Computed values

MoW2Ta3 (Cmmm), (010) facet, 20.3 Å thin film by hybrid DFT (HSE06) -> work function 4.86 eV
SrCaAg (C2/m), (001) surface, 14.5 Å film by hybrid DFT (HSE06) -> work function 2.69 eV
VTe5, Br_Te (6-fold site) in a sheet, 1/30 substitution by HSEsol (remark: doubtful: this k-mesh is coarse for a metal) -> work function 4.52 eV
AuAgSb (F-43m), (110) surface, 9.1 Å film by optB88-vdW -> work function 4.82 eV
Ga3Mn (P42/mnm), (100) facet, 6.2 Å thin film by DFT-PBEsol (remark: doubtful) -> work function 4.12 eV
Rh8W, (110) slab, approx. thickness: 11 Å, orientation: {100} (parent cubic basis) by vdW-DF-cx -> work function 4.79 eV
MnNi5, (10-10) film, about 7 Å thick ({11-20} on the underlying hexagonal axes) by DFT-PBEsol -> work function 4.64 eV
Ni2Pt (I41/amd), (001) facet, 5.5 Å thin film by hybrid DFT (HSE06) -> work function 4.76 eV
AuPtCaSr (F-43m), (110) facet, 10.2 Å thin film by TM -> work function 2.57 eV
Pd8Fe (I4/mmm), (110) facet, 11.6 Å thin film by DFT (r2SCAN) -> work function 4.90 eV
Ni4ZnO5, (001) film, about 7 Å thick ({110} on the underlying cubic axes), with Mn for the outermost Ni by PBEsol+SOC -> work function 3.85 eV
In6NiMgSr2 (P-3m1), (10-10) facet, 12.0 Å thin film by BEEF-vdW (remark: doubtful: the cells may differ in a second way, such as a distortion that only some of them made, so their differences needn't come from the stated change) -> work function 3.33 eV
GaCoMo (F-43m), (110) facet, 7.9 Å thin film by WC -> work function 4.49 eV
MnCrVTi (F-43m), (110) facet, 8.2 Å thin film by r²SCAN-L -> work function 4.58 eV
Al3RhSc3Si2 (P-62m), (10-10) facet, 17.1 Å thin film by DFT (r2SCAN) -> work function 3.46 eV
CaAuZn3 (I4mm), (100) surface, 8.1 Å film by WC -> work function 3.10 eV